First-principles data

Task: estimate the r²SCAN result for a neutral oxygen vacancy defect in beta-MgMoO₄.
Answer: change in net spin moment caused by a single vacancy 0.00 Bohr magnetons